Calculations on Ga5AlCu2Ni2Ir2 in #107 with DFT-LDA yield a mean density of states in a window of roughly ±0.4 eV centred on EF of 0.314 states/eV per atom.
Calculations on Hf8V3CrIr4 in Pm-3m with r2SCAN meta-GGA yield a mean density of states in a window of roughly ±0.4 eV centred on EF of 0.540 states/eV per atom, a spin polarisation in the vicinity of the Fermi level of -67.81 % and a highest spin magnetic moment among all atomic sites of 2.037 μ_B.
With DFT (PBEsol), we obtain for Al2Co2AuFeTi2 in #115 ((001) plane strained biaxially by +1.5%) a mean density of states in a window of roughly ±0.4 eV centred on EF of 0.639 states/eV per atom, a highest spin magnetic moment among all atomic sites of 1.043 μ_B, an elastic strain energy of 4.098 meV/atom and an avg. in-plane stress (+ = tension) of 2.983 GPa.
Calculations on Co4NbTa in #164 with HSE06 hybrid DFT yield a mean density of states in a window of roughly ±0.4 eV centred on EF of 0.431 states/eV per atom, a spin polarisation in the vicinity of the Fermi level of 9.12 % and a highest spin magnetic moment among all atomic sites of 2.203 μ_B.
With MS-B86bl, we obtain for Ni3PdTi2HfP4 in #6 (external pressure of 4 GPa) a mean density of states in a window of roughly ±0.4 eV centred on EF of 0.334 states/eV per atom.
Calculations on Co3Ti2Ge in #194 with DFT (PBEsol) yield a mean density of states in a window of roughly ±0.4 eV centred on EF of 1.157 states/eV per atom, a shear modulus (VRH average) of 79.00 GPa, a VRH-averaged elastic modulus E of 210.9 GPa, a stiffness matrix element C11 of 376.2 GPa, a stiffness matrix element C12 of 114.3 GPa and a stiffness matrix element C13 of 139.0 GPa.
Calculations on Ti2Ir in Fd-3m (+1.2% biaxial strain in the (111) plane) with DFT (PBEsol) yield a mean density of states in a window of roughly ±0.4 eV centred on EF of 1.256 states/eV per atom, an elastic strain energy of 2.688 meV/atom and an avg. in-plane stress (+ = tension) of 2.566 GPa.
With DFT (PBEsol), we obtain for Zn2Ca3Sr3 in #51 a mean density of states in a window of roughly ±0.4 eV centred on EF of 0.987 states/eV per atom.
Calculations on In2B4PSb5 in #156 ((0001) plane strained biaxially by -0.75%) with HSE06 hybrid DFT yield a mean density of states in a window of roughly ±0.4 eV centred on EF of 0.254 states/eV per atom.
With rVV10, we obtain for VTi4S6Se4 in P3m1 (on the lattice of VSn4S6Se4) a mean density of states in a window of roughly ±0.4 eV centred on EF of 0.677 states/eV per atom, a spin polarisation in the vicinity of the Fermi level of 25.25 % and a highest spin magnetic moment among all atomic sites of 1.356 μ_B.
Calculations on Nb3Cr5C4 in P4mm (spins ferromagnetic) with optPBE-vdW yield a mean density of states in a window of roughly ±0.4 eV centred on EF of 0.597 states/eV per atom, a spin polarisation in the vicinity of the Fermi level of 16.22 % and a highest spin magnetic moment among all atomic sites of 1.830 μ_B.
With DFT (PBEsol), we obtain for Bi2TiZr3La4Sb2 in #5 a mean density of states in a window of roughly ±0.4 eV centred on EF of 1.138 states/eV per atom, a spin polarisation in the vicinity of the Fermi level of -6.43 % and a highest spin magnetic moment among all atomic sites of 0.150 μ_B.